DFT results

Within DFT (PBEsol), triclinic PdAu₂In₃Sn [P-1] is found to have an avg. distance from In to its 5 NNs of 2.787 Å.